DFT results

| compound | symmetry | system | method | remark | result |
|---|---|---|---|---|---|
| SrPdTe | I4_1md | (110) slab, t_film = 9.4 Å | DFT-r2SCAN | - | surface energy 0.55 J/m^2 |
| Sc4CoPd2Zn | R-3m | neutral palladium vacancy, 32-atom simulation cell | DFT-r2SCAN | - | mean radial displacement of the defect's first coordination shell (positive outward) -0.025 Å; largest displacement magnitude among host-lattice atoms 0.151 Å |
| La4YSn3 | I4/mcm | (101) surface, 13.9 Å film | HISS | - | theoretical E_gap 0.00 eV |
| Y2C | - | (11-20) thin film, ca. 7 Å thick, outermost yttrium exchanged for lutetium | DFT (LDA) | - | workfunction 3.10 eV |
| Rb2CdSnTe4 | I-42m | - | DFT-PBEsol | - | hole conductivity effective mass (directional harmonic mean) 0.701 m0; G_H 9.57 GPa; VRH-averaged elastic modulus E 24.32 GPa; second-order elastic constant C11 30.21 GPa; second-order elastic constant C12 10.96 GPa |
| ScFeZn4 | F-43m | neutral zinc-on-iron antisite defect, 24-atom simulation cell | PBEsol+DMFT | - | max. long-lived d moment (PM state) 0.455 Bohr magnetons; instantaneous d-shell moment (maximum over sites) 1.836 Bohr magnetons |
| rhombohedral BiAlO3 | - | - | optB86b-vdW | - | theoretical max. energy gap near E_F 3.069 eV; theoretical HOMO-LUMO energy gap ΔE_HL 3.069 eV |
| LiCu8 | C2/m | - | GFN1-xTB (tight binding) | - | volume 13.9 Å³ per atom |
| InGa3AlSb5 | Cm | (010) slab, t_film = 6.6 Å | DFT-r2SCAN | - | IP 4.90 eV |
| Cs4Cl3Br | Cmmm | selenium dopant on a chlorine site (site 2 of 2), 1 out of 12 | DFT-PBEsol | - | energy of substitution 3.36 eV |
| SiGe | P2_1/m | (010) slab, film thickness: 7.8 Å, termination: H | DFT-r2SCAN | - | IP 4.70 eV |
| TaMo3Se8 | Pm | arsenic dopant on a selenium site (site 7 of 8), with 6.25% arsenic | vdW-DF3-opt1 | doubtful: the average over energy may be far from the value at the Fermi level itself, and can even change the other way | near-Fermi-level density of states (DOS, window half-width ≈ 0.4 eV) 0.375 states/eV per atom |
| Ti4V3C3N4 | R3m | tin dopant on a titanium site (site 1 of 4), with 25% tin | PBEsol+DMFT | - | max. long-lived d moment (PM state) 0.643 Bohr magnetons; instantaneous d-shell moment (maximum over sites) 1.861 Bohr magnetons |
| Pt2Co2SiGe | P4mm | - | DFT-r2SCAN | - | near-Fermi-level density of states (DOS, window half-width ≈ 0.4 eV) 0.553 states/eV per atom; spin polarization near E_F -67.24 %; largest local spin magnetic moment μ_spin 1.011 Bohr magnetons |
| Cr3Si | Pm-3n | In substituting for Cr, 1 in 24 | DFT-HSE06 | - | energy of substitution 3.19 eV |
| WMo2Se4Te2 | - | two-dimensional crystal | revTPSS | doubtful | CBM depth below vacuum 4.17 eV |
| PdAg5 | Cmmm | (100) surface, 8.1 Å film | HSE12 | doubtful: it includes the strain energy of another functional's geometry | surface energy 0.92 J/m^2 |
| MgAg2GeO4 | I-4 | (100) slab, t_film = 12.5 Å | MACE-MPA-0 (machine-learned potential) | - | surface energy 0.82 J/m^2 |
| Rh4Pt5Zn | P4/mmm | (110) slab, t_film = 3.9 Å | DFT-r2SCAN | - | near-Fermi-level density of states (DOS, window half-width ≈ 0.2 eV) 1.568 states/eV per atom |
| BeCdZnTe3 | P3m1 | (11-20) slab, t_film = 4.3 Å | DFT-HSE06 | - | mean nearest-neighbour (NN) spacing 2.506 Å; geometric slab thickness excluding atomic radii 3.065 Å; shortest nearest-neighbor distance 2.349 Å |
| Ti7VSi8 | Pmmm | - | DFT-PBEsol | - | near-Fermi-level density of states (DOS, window half-width ≈ 0.4 eV) 0.644 states/eV per atom |
| AgAl | P2_1/m | - | DFT-r2SCAN | - | near-Fermi-level density of states (DOS, window half-width ≈ 0.4 eV) 0.219 states/eV per atom |
| Cd4SnSe5 | I4/mmm | (100) slab, t_film = 8.0 Å | DFT-HSE06 | - | CBM depth below vacuum 3.92 eV |
| fergusonite LaNbO4 | C2/c | antimony dopant on a niobium site, 1 out of 4 | DFT-PBEsol | - | energy of substitution 5.05 eV |
| Sc4AsTe4 | C2/m | (010) surface, 8.0 Å film | DFT-r2SCAN | - | mean nearest-neighbour (NN) spacing 2.740 Å; geometric slab thickness excluding atomic radii 6.724 Å; shortest nearest-neighbor distance 2.622 Å |
| NaBa3SbO6 | R-3c | neutral sodium-on-antimony antisite defect, 44-atom host supercell, chemical potentials taken from the elemental phases | optPBE-vdW | doubtful: it includes the strain energy of another functional's geometry | E_f 7.51 eV |
| PbTe2 | Pnnm | (010) slab, t_film = 11.8 Å | DFT-PBEsol | - | IP 4.19 eV |
| Y2CI2 | P-3m1 | two-dimensional crystal, layer count 1 | MS1 | - | hole conductivity effective mass (directional harmonic mean) 0.372 m0 |
| ScMnPb | P-62m | - | PET-OMat-S (machine-learned potential) | - | E_f -0.07 eV atom⁻¹ |
| BaMnN3 | Cmcm | - | DFT-PBEsol | - | theoretical E_gap 0.00 eV |
| Ta4Mo | I4/mmm | (101) surface, 9.5 Å film | DFT-PBEsol | - | workfunction 3.78 eV |
| α-Y2NCl3 | - | - | MACE-MPA-0 (machine-learned potential) | - | compression modulus 50 GPa |